With DFT (PBEsol), we obtain for a HfO6RuSr2(100) slab (I4/m, no. 87) (5.6 Å film) an E_surf of 1.30 J m-2.